First-principles data

monoclinic hafnium dioxide, pair made of N in an interstitial position and N in an interstitial position (N$_{\mathrm{i}}$–N$_{\mathrm{i}}$), charge -1, spin 1/2, about Ci symmetry, nucleus: O with 3 Hf at 2.03 to 2.22 Å and 1 N at 2.18 Å, 2.18 Å from the atom with the most spin, mean of 2 alike by r2SCAN on HSE06 geometries => quadrupolar coupling constant χ of oxygen-17 1.66 MHz, net unpaired spin inside the atomic Voronoi polyhedron -0.003 electrons
α-quartz silicon dioxide, pair made of Hf incorporated on the Si sublattice and an O vacancy defect (HfSi–VO), charge -1, spin 1/2, about C1 symmetry, nucleus: O with 2 Si at 1.60 to 1.62 Å, 3.58 Å from the atom with the most spin by r2SCAN on HSE06 geometries (remark: a lower, rearranged state exists) => quadrupolar coupling constant χ of oxygen-17 -5.23 MHz, net unpaired spin inside the atomic Voronoi polyhedron 0.032 electrons